Simulation summary

According to optB86b-vdW, cubic lead tin oxide Pb3SnO (Pm-3m, cubic) has a calculated band gap E_g of 0.00 eV.

At the GGA-PBE level, rhombohedral Li2Ni3SbO8 (R-3m, rhombohedral) shows a calculated band gap E_g of 0.00 eV.

According to DFT-LDA, a nanosheet of vanadium molybdenum sulfide VMoS4 (on the lattice of NbMoS4) has a calculated band gap E_g of 0.00 eV.

According to HSE06 hybrid DFT, rhombohedral Ge4S7Se (R3m, rhombohedral) (on the lattice of Sn4S7Se) has a calculated band gap E_g of 1.00 eV.

According to r2SCAN meta-GGA, hexagonal magnesium indium aluminum oxide Mg2InAlO5 (P63/mmc, hexagonal) has a calculated band gap E_g of 3.27 eV.

At the LAK level, cubic Mg4TeO7 (F-43m, cubic) (-3.6% biaxial strain in the (001) plane, other dimensions held) shows a calculated band gap E_g of 2.05 eV.

According to GFN1-xTB (tight binding), monoclinic ZrGeSi4N8 (Pm, monoclinic) has a calculated band gap E_g of 1.77 eV.

According to GW (G₀W₀@PBEsol), triclinic zirconium hafnium titanium oxide Zr2HfTiO8 (P1, triclinic) (+1% biaxial strain in the (100) plane) has a calculated band gap E_g of 4.72 eV.